Ba2PdSn6 [Amm2], spin-orbit: if heavy
functional: the bands' velocities (r2SCAN, with PBEsol's spin-orbit correction)
plasma energy in r2SCAN, with any correction for spin-orbit coupling: 3.99 eV

In2MgPm [P4/mmm, #123]
functional: r2SCAN+rVV10
bulk modulus: 59 GPa

MnO6Si2Zn [P21/c, #14], temperature: 300
functional: HSE06
remark: without scattering by spins
lattice thermal conductivity in its best direction at 300 K by the Boltzmann equation in HSE06: 4.66 W/(m K)
mean lattice thermal conductivity with one isotope of each element at 300 K by the Boltzmann equation in HSE06: 2.78 W/(m K)
lattice thermal conductivity along a at 300 K by the Boltzmann equation in HSE06: 1.80 W/(m K)
lattice thermal conductivity along b at 300 K by the Boltzmann equation in HSE06: 1.84 W/(m K)
lattice thermal conductivity along c at 300 K by the Boltzmann equation in HSE06: 4.34 W/(m K)

SbSe6Te2 [C2/m, #12]
functional: vdW-DF-cx
density: 5.92 g/cm³
energy above competing phases: 29 meV/atom
states at Fermi level: 0.32 per eV per atom

SrZn5 [Pnma, #62], (101)-oriented surface
functional: r2SCAN
work function: 3.06 eV

Ag2MgSiSe3S [Cm]
functional: r2SCAN
density: 4.61 g/cm³
energy above competing phases: 53 meV/atom
cohesive energy: 3.47 eV/atom

YSc2O4 [Cmcm], (130) surface
functional: r2SCAN
surface energy: 1.18 J/m2

BC2V4 [Cmcm, #63]
functional: r2SCAN
density: 5.76 g/cm³
energy above competing phases: 52 meV/atom
cohesive energy: 6.38 eV/atom
states at Fermi level: 0.45 per eV per atom

spinel In2O4Zn
functional: r2SCAN
lattice thermal conductivity along a at 300 K by the Boltzmann equation in r2SCAN: 18.20 W/(m K)
lattice thermal conductivity along b at 300 K by the Boltzmann equation in r2SCAN: 18.20 W/(m K)
lattice thermal conductivity along c at 300 K by the Boltzmann equation in r2SCAN: 18.20 W/(m K)
free path beyond which half of the heat is carried at 300 K by the Boltzmann equation in r2SCAN: 123.2 nm
mean lattice thermal conductivity with one isotope of each element at 300 K by the Boltzmann equation in r2SCAN: 18.40 W/(m K)
share of the heat-carrying phonons' scattering that is by four-phonon collisions at 300 K by the Boltzmann equation in r2SCAN: 5.0 %

As4GeSiZn2 [I-4, #82]
functional: HSE06
formation energy: -0.25 eV/atom

Cu2FLa4 [I4/mmm, #139]
functional: r2SCAN
calculated band gap: 0.00 eV

wurtzite-kesterite Ag2S4SiZn, temperature: 300
functional: HSE06
lattice thermal conductivity along c at 300 K by the Boltzmann equation in HSE06: 0.85 W/(m K)

SrPd4As2 [P42/mnm]
functional: r2SCAN
phonon-limited resistivity at 300 K along the best direction: 24.67 μΩ cm

Sr2Te6Y3 [C2/m, #12]
functional: r2SCAN+rVV10
bulk modulus: 39 GPa

BeGaInSe4 [I-4, #82]
functional: DD-r2SCANH with spin-orbit coupling
excess of the least direct gap over the band gap by DD-r2SCANH: 0.00 eV

Al2AsCuSe2 [I-4m2, #119]
functional: r2SCAN
electron-phonon coupling λ with 0.1 holes per atom in r2SCAN: 0.23
logarithmic mean energy of the phonons that couple with 0.1 holes per atom in r2SCAN: 13.3 meV
superconducting temperature by anisotropic theory with 0.1 holes per atom in r2SCAN: 0.0 K
superconducting temperature with 0.1 holes per atom in r2SCAN: 0.0 K